Calculated properties

Crystal  Space group  System  Functional  Calculated Eg [eV]  measured
trigonal GeNiPd  P3m1  -  PBE  0.00  -
Mo5Si3  P63/mcm  -3% uniaxial strain along [0001]  rSCAN  0.00  unstrained Mo5Si3 (I4/mcm): band gap 0 eV (metallic, no gap)
trigonal SSe3W2  P3m1  -  GLLB-SC  1.27  -
BaSnZr2O6  P4/mmm  -  PBE0@PBE  4.57  -